First-principles data

intermetallic ZrAgGa2 (P4/mmm, No. 123), at 3 gigapascals by r2SCAN -> density of states within about 0.2 eV of the Fermi energy 0.325 states/eV per atom, avg. Fermi velocity vF 6.861 10⁵ m/s
NbMoSeTe3 (P3m1, No. 156), (0001) biaxial strain, ε = -1.5% by r²SCAN+rVV10 (remark: doubtful: two programs disagree under rVV10) -> density of states within about 0.2 eV of the Fermi energy 0.263 states/eV per atom
intermetallic TaIr3 (P6_3/mmc, No. 194) by HSE06 -> density of states within about 0.2 eV of the Fermi energy 0.259 states/eV per atom
intermetallic CoMo3 (Immm, No. 71) by r2SCAN -> density of states within about 0.2 eV of the Fermi energy 0.746 states/eV per atom, avg. Fermi velocity vF 4.564 10⁵ m/s, spin polarisation of the electronic states near the Fermi level 6.64 %, maximum site-projected spin moment 1.852 μB
intermetallic PtRh3 (Cmmm, No. 65) by HSEsol -> density of states within about 0.2 eV of the Fermi energy 0.929 states/eV per atom, avg. Fermi velocity vF 6.097 10⁵ m/s
lanthanum niobium silicide LaNbSi3 (P6_3/mmc, No. 194) by HSE06 -> density of states within about 0.2 eV of the Fermi energy 0.334 states/eV per atom
intermetallic Rh3CuNi4 (P4/mmm, No. 123), with the lattice vectors of Rh3CuAl4 by PBEsol -> density of states within about 0.2 eV of the Fermi energy 1.789 states/eV per atom, spin polarisation of the electronic states near the Fermi level -9.64 %, maximum site-projected spin moment 0.507 μB
intermetallic Pt2MgGa (P4/mmm, No. 123), with the lattice vectors of Pt2AgGa by r2SCAN -> density of states within about 0.2 eV of the Fermi energy 0.232 states/eV per atom, avg. Fermi velocity vF 9.278 10⁵ m/s, isotropically averaged Drude plasma energy 6.515 eV, bare in-plane plasma frequency ωp,ab 6.249 eV, Drude ħω_p (c-axis component) 7.017 eV, directionally averaged resistivity–mean free path product 13.30 10⁻¹⁶ Ω m²